Co2YSi2 (I4/mmm), Fe at the Co position, 25% Fe-doped / r2SCAN / density of states within about 0.4 eV of the Fermi level 0.477 states/eV per atom
Al3AuCa3Ge2 (P31m), neutral antisite Ge on the Ca sublattice, periodic cell with 27 atoms / PBEsol / density of states within about 0.4 eV of the Fermi level 0.226 states/eV per atom
Bi3Pt2Te (P-3), Se at the Te position, sublattice concentration 1/6 / r2SCAN+SOC / density of states within about 0.4 eV of the Fermi level 0.438 states/eV per atom
Pd3Cr (Fmmm), neutral Pd vacancy (site 1 of 3), periodic cell with 32 atoms / PBEsol / density of states within about 0.4 eV of the Fermi level 1.110 states/eV per atom / net spin moment of the cell 0.039 μB / largest spin moment on one atom 3.044 μB
AgNi4Zr (F-43m), Cu at the Ag position, sublattice concentration 1/4 / PBEsol / density of states within about 0.4 eV of the Fermi level 0.753 states/eV per atom
TiW7 (P-4m2), Hf substituting for W (site 2 of 3), 1 in 28 / PBEsol / density of states within about 0.4 eV of the Fermi level 0.693 states/eV per atom
Al3NiRhIr (P3m1), neutral Rh vacancy, periodic cell with 36 atoms / PBEsol / density of states within about 0.4 eV of the Fermi level 0.438 states/eV per atom
Pd7Sc3 (P-1), Cd at the Pd position (site 4 of 4), sublattice concentration 1/21 / HISS / density of states within about 0.4 eV of the Fermi level 0.233 states/eV per atom
RhCu3Al6 (P3m1), In substituting for Al (site 1 of 6), 1 in 18 / HISS / density of states within about 0.4 eV of the Fermi level 0.147 states/eV per atom
PtSeTe (C2/m), S substituting for Se (site 2 of 2), 1 in 12 / r2SCAN+D3(BJ) / density of states within about 0.4 eV of the Fermi level 0.303 states/eV per atom
Al2CuNb (P4/mmm) / optB88-vdW / density of states within about 0.4 eV of the Fermi level 0.284 states/eV per atom
ordered Hf0.5Zr0.5Ga (C2), neutral Ga vacancy (next to 2 Ga, 2 Hf and 5 Zr), periodic cell with 32 atoms / HSE06 / density of states within about 0.4 eV of the Fermi level 0.481 states/eV per atom
BaMgPt2In (I-4m2), Ge substituting for In, 1 in 5 / LDA / density of states within about 0.4 eV of the Fermi level 0.475 states/eV per atom
Nb2W2S7Te (P3m1), Ta substituting for W (site 2 of 2), 1 in 6 / rev-vdW-DF2 / density of states within about 0.4 eV of the Fermi level 0.501 states/eV per atom
CuLaO3 (Imma), Pd at the Cu position, sublattice concentration 1/8 / r2SCAN+rVV10 / density of states within about 0.4 eV of the Fermi level 0.238 states/eV per atom
Zn2AgMg5 (Fmmm) / rVV10 / density of states within about 0.4 eV of the Fermi level 0.328 states/eV per atom